First-principles data

optB86b-vdW gives D019 Ti3In [P63/mmc] an E_f of -0.15 eV/atom.
As measured, Ge1 Ni2 (Pnma) has a formation enthalpy of -26.3 kcal/mol (298 K). r²SCAN gives Ge1 Ni2 [#194] an E_f of -0.25 eV/atom.